Simulation summary

We ran PBEsol on Ni7Pt2FeMn (space group Cm) and found that its net magnetization is 0.99 μB per atom.

When the (100) surface of AgTbTe2 (space group P-421m) (3.5 Å thick) is calculated with r²SCAN (remark: not the ground state), the net magnetization is 1.50 μB per atom.

We ran PBEsol on the (11-20) surface of CoIr3Ru3 (space group R3m) (5.3 Å thick) and found that its net magnetization is 0.21 μB per atom.

We ran v2-sregTM on TaTiO4 (space group P2/c) and found that its net magnetization is 0.17 μB per atom.

When the (11-20) surface of CrMgRbF6 (space group P312) (10.5 Å thick) is calculated with HSE06, the net magnetization is 0.33 μB per atom.

We ran r²SCAN on Ru2CrV (space group P4/mmm) and found that its net magnetization is 0.75 μB per atom.

When the (11-20) surface of Pd2NiAu (space group R-3m) (5.5 Å film) is calculated with HSE06 (remark: doubtful: the cells may be in different spin or electronic states, so their differences needn't come from the stated change), the net magnetization is 0.40 μB per atom.

We ran HSE06 on CoRuHfSc (space group P4mm) (remark: doubtful) and found that its net magnetization is 0.08 μB per atom.

When the (100) surface of Ni3Pt5Co2 (space group C2/m) (4.1 Å thick) is calculated with PBEsol+SOC, the net magnetization is 0.84 μB per atom.

We ran r²SCAN on the (110) surface of FeTa (space group Pm-3m) (6.4 Å thick) and found that its net magnetization is 0.33 μB per atom.

When the (11-20) surface of Al4Cu2Co (space group R-3m) (6.9 Å thick) is calculated with LDA, the net magnetization is 0.00 μB per atom.

We ran PBEsol on the (100) surface of FeWBaP2 (space group I-4m2) (3.8 Å thick) and found that its net magnetization is 0.41 μB per atom.

We ran r²SCAN on the (110) surface of Hf2MnRh (space group Fm-3m) (9.0 Å film) and found that its net magnetization is 0.36 μB per atom.

We ran HSE06 on the (110) surface of PdMn2Hf3 (space group P4/mmm) (9.0 Å thick) and found that its net magnetization is 0.94 μB per atom.

We ran r²SCAN on the (110) surface of Co8Si (space group I4/mmm) (5.2 Å thick) and found that its net magnetization is 1.59 μB per atom.

We ran HSE06 on the (001) surface of Ti2TaO6 (space group P42/mnm) (13.4 Å thick) and found that its net magnetization is 0.11 μB per atom.

We ran PBEsol on a slab model of the (100) surface of MoCs2OF5 (parent-cubic {110} orientation, with a thickness of about 10 Å) and found that its net magnetization is 0.11 μB per atom.

We ran v2-sregTM on Pt2FeTa (space group I4/mmm) and found that its net magnetization is 0.56 μB per atom.

We ran HISS on the (110) surface of Mn2TaSi (space group Fm-3m) (4.1 Å thick) and found that its net magnetization is 1.28 μB per atom.

We ran LDA on SnRuMn2 (space group F-43m) (remark: doubtful) and found that its net magnetization is 0.51 μB per atom.

When MnFe8Pd3 (space group Pmmm) is calculated with r²SCAN, the net magnetization is 2.32 μB per atom.

When the (110) surface of ZnRuMnV (space group F-43m) (4.2 Å thick) is calculated with PBEsol (remark: doubtful), the net magnetization is 0.58 μB per atom.

When In2MoNaF6 (space group P4/mmm) is calculated with r²SCAN, the net magnetization is 0.30 μB per atom.

When MoTa2ZrS8 (space group Pmm2) is calculated with SCAN+rVV10 (remark: doubtful: a missing or small moment may come from starting with too little spin, or none), the net magnetization is 0.00 μB per atom.

When an atomically thin sheet of H2CoO2 (space group P-3m1) (3L) is calculated with r2SCAN+rVV10, the net magnetization is 0.60 μB per atom.

When Co3AgCu2 (space group Pm) is calculated with BLYP, the net magnetization is 0.81 μB per atom.

When the (100) surface of Ni5Pd2Fe (space group I4/mmm) (5.5 Å thick) is calculated with HSE12s, the net magnetization is 1.09 μB per atom.

When PrCsS2 (space group R-3m) is calculated with HSE06, the net magnetization is 0.50 μB per atom.

We ran MS-PBEl on a slab model of the (001) surface of Ni2Co6Fe (approximately 10 Å thick, indexed in the ordered unit cell, with Pt on the outermost Co sites) and found that its net magnetization is 1.33 μB per atom.

We ran HISS on the (11-20) surface of Cu2NiCo (space group P-6m2) (4.9 Å thick) (remark: doubtful: the cells may be in different spin or electronic states, so their differences needn't come from the stated change) and found that its net magnetization is 0.69 μB per atom.

We ran LDA on the (110) surface of CoLaSrH6 (space group F-43m) (7.7 Å thick) (remark: doubtful) and found that its net magnetization is 0.08 μB per atom.

We ran PBEsol on the (10-10) surface of Mn2Ge (space group P63/mmc) (7.1 Å film) and found that its net magnetization is 1.61 μB per atom.